Calculated properties

RhAgCuAl intermetallic in F-43m was studied in GGA-PBE, where its formation enthalpy equals -0.21 eV/atom.
GeSnSi4N8 in P1 was studied in GGA-PBEsol (remark: doubtful), where its formation enthalpy equals -0.72 eV/atom.
Within PBE+D3(BJ), CsRbFCl in P4/mmm (remark: doubtful: it includes the strain energy of another functional's geometry) is found to have a formation enthalpy of -2.33 eV/atom.
Within PBE+D3(BJ), AuIn intermetallic in Pm-3m is found to have a formation enthalpy of -0.08 eV/atom. Measurements on AuIn (phase not stated) find a formation enthalpy of -10.8 kcal/mol, or -0.234 eV/atom (298.15 K).
Within PET-OMAD-S (machine-learned potential), Nb2CSi in Pmmn is found to have a formation enthalpy of -0.42 eV/atom.
the manganese gold aluminum carbide Mn6AuAlC2 in P4/mmm was studied in GGA-PBEsol, where its formation enthalpy equals -0.13 eV/atom.
Pb3C2Ge in P3m1 was studied in r²SCAN (remark: doubtful: it includes the strain energy of another functional's geometry), where its formation enthalpy equals 1.14 eV/atom.
Sn2Bi2Se5 in Cm was studied in r²SCAN, where its formation enthalpy equals -0.39 eV/atom.
Within PBE+D3(BJ), ordered Sb2Se1.5Te1.5 in Pm is found to have a formation enthalpy of -0.16 eV/atom.
Al2Ga2PAs3 in R3m was studied in MACE-MPA-0 (machine-learned potential), where its formation enthalpy equals -0.44 eV/atom.
the strontium tin sulfide SrSnS3 in P63/mmc was studied in rSCAN (remark: doubtful: it includes the strain energy of another functional's geometry), where its formation enthalpy equals -1.08 eV/atom.
Within PBE+D3(BJ), zincblende AlP is found to have a formation enthalpy of -0.61 eV/atom. In experiments on it, the formation enthalpy is -166.5 kJ/mol, or -0.8628 eV/atom (single crystal, 298 K).